Al2AsP (space group P3m1), 2 + 2 superlattice by GFN1-xTB (tight binding) -> V/N 21.5 Å³/atom
NiPtSi (space group F-43m, no. 216) by MACE-MPA-0 (machine-learned potential) -> incompressibility 173 GPa
Co2CrSb2Ti (space group R3m, no. 160) by GGA-PBE (remark: doubtful) -> V/N 17.1 Å³/atom
Co3V (space group I4/mmm, no. 139) by GGA-PBEsol -> density of electronic states g(E) within roughly 0.4 eV on either side of the Fermi level 1.198 states/eV per atom, spin polarisation near the Fermi level -21.42 %, highest spin magnetic moment among all atomic sites 0.931 μ_B